Computed values

thermal ALD of Mo on Mo(111) from Mo((CH3)3CN)2(N(CH3)2)2, then B2H6, doses: 10 Pa for 2 s then 100 Pa for 10 s, with 5 s purges by a mean-field microkinetic model on rev-vdW-DF2 (worse than guessing on published processes) (remark: this model missed its lab check; the model has no sink for the precursor's carbon, so any that stays limits growth; saturation is unsure, as dense layers rebuild the surface; no growth of Mo, with solid BN favoured; that may be false, as this functional puts deposition too far uphill) -> net Mo growth per cycle (100 °C) 0.00 atoms/nm²